According to HSE06-D3(BJ)//r2SCAN+rVV10, the reaction O-WCl4* + AlEt3 → O-WEtCl3* + AlEt2Cl (ligand swap with a co-reactant; following O-H* + WCl5 → O-WCl4* + HCl; the grafted W is bonded to one O and one OH of the surface) on α-cristobalite SiO2(101) with 4.9 single silanols per nm² (1.63 nm² cell) (remark: not checked against measurements) has a ΔE_ads before reaction (negative if bound) of -1.35 eV, a reaction energy from separated reactants to separated products of -0.96 eV, a best-site reaction energy including product desorption, from separated reactants to separated products (best of the sites found) of -0.94 eV, an E_rxn with the gaseous product still adsorbed, relative to the separated reactants of -2.22 eV and an energy cost of desorbing the gaseous product from the surface of 1.26 eV.

At the HSE06-D3(BJ)//r2SCAN+rVV10 with a ωB97M-V cluster correction level, the reaction GeH3(g) + H* → GeH4(g) (abstraction by a radical) at a surface Ge atom on H-covered Ge(001)-2×1 (2.56 nm² cell) (remark: not checked against measurements) shows a ΔE_ads before reaction (negative if bound) of -0.24 eV, a reaction energy from separated reactants to separated products of -0.57 eV, an E_rxn with the gaseous product still adsorbed, relative to the separated reactants of -0.89 eV and an energy cost of desorbing the gaseous product from the surface of 0.32 eV.